A C atom (in a molecule with no bond to the surface; bonded to O and 2 C; one of 2 alike) of intact adsorbed 2,2,6,6-tetramethyl-3,5-heptanedione (enol) on hydroxylated α-Al₂O₃(0001) termination with 15.3 μ-OH/nm² (at a coverage of 0.73/nm²) was studied in r²SCAN ΔSCF on r²SCAN+rVV10 geometries (remark: not checked against measurements; less sure, as electrons probably drifted into a level that the hole pulls down), where its core-level C 1s binding-energy shift (relative to C bonded to O and 2 C in gaseous Hthd, a mean over 2 such atoms) equals -0.35 eV and its final-state (screening) part of the C 1s shift (relative to C bonded to O and 2 C in gaseous Hthd, a mean over 2 such atoms) equals -0.69 eV. Within HSE06 ΔSCF on r²SCAN+rVV10 geometries, a C atom (in C11H24N3Zr; bonded to 3 H and N; one of 6 alike) of reacted ZrCp(NMe2)3 (turned into C11H24N3Zr (with H from the slab, on O)) on (100) surface of Si₀.₅Ge₀.₅ with each dimer capped by OH at silicon and H at germanium, the groups alternating sides along the row (at a coverage of 0.82/nm²) (remark: not checked against measurements; one random arrangement of the alloy; other products may be lower) is found to have a C 1s BE shift vs. C bonded to 3 H and N in ZrCp(NMe2)3(g) of -0.65 eV. A C atom (bonded to 2 H at 1.09 Å and 2 Si at 1.94 to 1.96 Å; bonded to the added H; 1.3 Å into the amorphous SiO2 from the interface at the Si face (0001) of 4H-SiC) at interstitial H (charge +1; 1.5 Å into the amorphous SiO2 from the interface at the Si face (0001) of 4H-SiC) in a stack of nitrided SiO2 on the polar faces of 4H-SiC was studied in HSE06 ΔSCF (remark: atoms' shifts narrowly missed their lab check; one small model of the interface; includes a wider rearrangement of the stack; atoms move off their sites), where its XPS binding-energy shift of C 1s from the same atom's defect-free value equals 0.50 eV. A C atom (bonded to 2 H, N and C; one of 2 alike) of intact adsorbed HNEt2 on HfO₂(1̄11) (monoclinic, hydroxylated, 2.3 terminal OH nm⁻² + 2.3 bridging OH nm⁻²) (at a coverage of 0.76/nm²) was studied in PBEsol ΔSCF on r²SCAN+rVV10 geometries (remark: not checked against measurements), where its core-level C 1s binding-energy shift (relative to C bonded to 2 H, N and C in gaseous HNEt2) equals -0.59 eV. A C atom (in C2H5O; bonded to 2 H, O and C) of reacted EtOH (split into C2H5O (on Ta) and H (on Ta)) on bare θ-TaN(0001), ending in Ta (at a coverage of 1.12/nm²) was studied in r²SCAN ΔSCF on r²SCAN+rVV10 geometries (remark: not checked against measurements; the surface is metastable, as it has a lower form; other products may be lower), where its core-level C 1s binding-energy shift (relative to C bonded to 2 H, O and C in gaseous EtOH, after adding the adsorbate-free surface's work function) equals -0.69 eV, its initial-state part of the C 1s shift (relative to C bonded to 2 H, O and C in gaseous EtOH, after adding the adsorbate-free surface's work function) equals 1.93 eV and its final-state (screening) part of the C 1s shift (relative to C bonded to 2 H, O and C in gaseous EtOH, after adding the adsorbate-free surface's work function) equals -2.62 eV. Within PBEsol ΔSCF on r²SCAN+rVV10 geometries, a C atom (in CF; bonded to F, and to O and Zr of the surface) of reacted CF2 (split into CF (on O and Zr) and F (on Zr)) on clean monoclinic ZrO₂(1̄11) slab (at a coverage of 0.75/nm²) (remark: not checked against measurements; other products may be lower; less sure, as electrons probably drifted into a level that the hole pulls down) is found to have a C 1s BE shift from C with 2 bonded F neighbors in CF₂ vapor of -4.81 eV. Within HSE06 ΔSCF on r²SCAN+rVV10 geometries, a C atom (bonded to 2 H, C and Al, and to Si of the surface) of intact adsorbed AlEt3 on bare β-Si3N4(0001) (coverage 0.67 per nm²) (remark: not checked against measurements; the surface is metastable, as it has a lower form; at best metastable, as a reacted form is lower) is found to have a C 1s binding energy shift relative to C bonded to 2 H, C and Al in gas-phase triethylaluminum of 1.13 eV. Within RPBE ΔSCF on r²SCAN+rVV10 geometries, a C atom (bonded to H and 2 C, and to 2 Mo of the surface; C-C 1.48 to 1.52 Å, C-surface Mo 2.24 to 2.61 Å) of intact adsorbed CoCp2 on adsorbate-free Mo(110) (at a coverage of 0.89/nm²) (remark: not checked against measurements; partly dissociated, with a bond stretched by over 18%) is found to have a C 1s BE shift from C with 4 bonded H neighbors in CH₄ vapor (WF of the adsorbate-free surface added) of -2.29 eV. A C atom (bonded to 3 C) of intact adsorbed (1,3-cyclohexadiene)(methylcyclopentadienyl)iridium on adsorbate-free Cu(111) (at a coverage of 0.67/nm²) was studied in r²SCAN ΔSCF on r²SCAN+rVV10 geometries (remark: not checked against measurements; partly dissociated, with a bond stretched by over 18%), where its core-level C 1s binding-energy shift (relative to C bonded to 3 C and Ir in gaseous Ir(MeCp)(chd), after adding the adsorbate-free surface's work function) equals -1.47 eV, its initial-state part of the C 1s shift (relative to C bonded to 3 C and Ir in gaseous Ir(MeCp)(chd), after adding the adsorbate-free surface's work function) equals 1.16 eV and its final-state (screening) part of the C 1s shift (relative to C bonded to 3 C and Ir in gaseous Ir(MeCp)(chd), after adding the adsorbate-free surface's work function) equals -2.63 eV. A C atom (in C2H6N; bonded to 3 H and N; one of 4 alike) of the adsorbed product of the step Ti(NMe2)3* → Ti(NMe2)2* + NMe2* (earlier: Ti(NMe2)4 dissociates at its bond to NMe2) on adsorbate-free Ir(111) (at a coverage of 0.98/nm²) was studied in RPBE ΔSCF on r²SCAN+rVV10 geometries (remark: not checked against measurements; the product may have lower forms), where its core-level C 1s binding-energy shift (relative to C bonded to 3 H and N in gaseous Ti(NMe2)4, a mean over 8 such atoms, after adding the adsorbate-free surface's work function) equals -0.54 eV. Within HSE06 ΔSCF on r²SCAN+rVV10 geometries, a C atom (bonded to 3 H and N; one of 8 alike) of intact adsorbed Zr(NMe2)4 on dehydrated amorphous SiO₂ with strained, exposed Si sites and 1.4 free OH/nm² (at a coverage of 0.69/nm²) (remark: not checked against measurements; one small patch, and a learned potential made the glass; the surface is metastable, as it has a lower form) is found to have a shift in C 1s binding energy from C bonded to 3 H and N in gas-phase Zr(NMe2)4 (mean over 8 atoms) of 0.82 eV. A C atom (in C11H24N3Zr; bonded to H, 2 C and Zr; one of 5 alike) of reacted ZrCp(NMe2)3 (turned into C11H24N3Zr (with H from the slab, on O)) on surface-hydroxylated anatase TiO₂(001) (4.7 OH_t/nm²) (at a coverage of 0.78/nm²) was studied in PBEsol ΔSCF on r²SCAN+rVV10 geometries (remark: not checked against measurements; the real surface's full reconstruction is left out; other products may be lower), where its ΔBE(C 1s) vs. gas-phase ZrCp(NMe2)3 C bonded to H, 2 C and Zr equals -0.13 eV. Within PBEsol ΔSCF on r²SCAN+rVV10 geometries, a C atom (bonded to 3 H and C) of intact adsorbed Si(nPr)Cl3 on adsorbate-free W(110) (at a coverage of 0.88/nm²) (remark: not checked against measurements; at best metastable, as a reacted form is lower) is found to have a core-level C 1s binding-energy shift (relative to C bonded to 3 H and C in gaseous Si(nPr)Cl3, after adding the adsorbate-free surface's work function) of -1.22 eV. A C atom (bonded to H, 2 C and Ru, and to Ru of the surface) of intact adsorbed RuCp2 on adsorbate-free Ru(0001) (at a coverage of 0.99/nm²) was studied in r²SCAN ΔSCF on r²SCAN+rVV10 geometries (remark: not checked against measurements; partly dissociated, with a bond stretched by over 18%), where its C 1s CLS (reference: C bonded to H, 2 C and Ru in RuCp2 gas, adsorbate-free surface WF added) equals -0.78 eV, its initial-state part of the C 1s shift (relative to C bonded to H, 2 C and Ru in gaseous RuCp2, after adding the adsorbate-free surface's work function) equals 1.90 eV and its final-state (screening) part of the C 1s shift (relative to C bonded to H, 2 C and Ru in gaseous RuCp2, after adding the adsorbate-free surface's work function) equals -2.68 eV. A C atom (bonded to 3 H and N; one of 4 alike) of intact adsorbed SiMe2(NMe2)2 on adsorbate-free Al(111) (at a coverage of 0.91/nm²) was studied in PBEsol ΔSCF on r²SCAN+rVV10 geometries (remark: not checked against measurements; the hole is probably overscreened in this small cell), where its EB(C 1s) + Φ(adsorbate-free surface) − EB(C 1s, C bonded to 3 H and N in SiMe2(NMe2)2 gas) equals -0.61 eV. A C atom (in C4H10AlO; bonded to H, O and 2 C) of the adsorbed product of the step AlMe2(OiPr) → AlMe(OiPr)* + Me* on pristine wurtzite ZnO(101̄0) (at a coverage of 0.75/nm²) was studied in HSE06 ΔSCF on r²SCAN+rVV10 geometries (remark: not checked against measurements; the product may have lower forms), where its C 1s binding energy shift relative to C bonded to H, O and 2 C in gas-phase AlMe2(OiPr) equals -0.28 eV. A C atom (bonded to 3 H and C; one of 4 alike) of intact adsorbed Hf(NEtMe)4 on bare (001) surface of C54-TiSi₂ (at a coverage of 0.64/nm²) was studied in PBEsol ΔSCF on r²SCAN+rVV10 geometries (remark: not checked against measurements; the thin slab distorts; the surface is metastable, as it has a lower form; the hole is probably overscreened in this small cell), where its core-level C 1s binding-energy shift (relative to C bonded to 3 H and C in gaseous Hf(NEtMe)4, after adding the adsorbate-free surface's work function) equals -0.76 eV.